* WMoS4 (P-6m2), +1.5% uniaxial strain along [0001]: GFN1-xTB (tight binding) (remark: doubtful: it relaxed to a cell whose proportions differ from the given one's by over 8%; without LO-TO splitting) top zone-centre optical mode 444 cm^-1
* cubic C1 Hg1 Ru3 (Pm-3m, #221), keeping the Fe3HgC lattice: GGA-PBE (remark: without LO-TO splitting) top zone-centre optical mode 630 cm^-1
* Na4V3MnO8 (P-1): PBE+U cell parameter a 6.041 Å, b 6.195 Å, length of lattice vector c 6.452 Å
* alpha-germanium telluride (R3m, #160), uniaxial ε_[11-20] = +1.5%, ε_⊥ = 0: GGA-PBEsol lowest Γ-point phonon frequency excluding acoustic modes (imaginary reported as negative) 63.22 cm^-1
* Sr2TiSnO6 (Pmm2), on the lattice of Ba2TiSnO6: HSE theoretical band gap E_g 3.7 eV
* orthorhombic boron nitride (BN) (Fmm2, #42), -2.4% uniaxial deformation along [100]: LDA lowest Γ-point phonon frequency excluding acoustic modes (imaginary reported as negative) 749.3 cm^-1
* InSb (P-6m2): LDA E_form 0.1 eV atom⁻¹ [experiment: InSb (F-43m): formation enthalpy -7.44 kcal/mol, or -0.161 eV/atom (298 K)]
* BaAlGaO3H2 (P-62c): GGA-PBEsol theoretical density 4.637 g/cc, mean distance to the closest neighbouring atom 1.902 Å, cell parameter a 5.525 Å, length of lattice vector c 7.696 Å, ⟨d_NN⟩ (H site, 2-fold coordination) 1.924 Å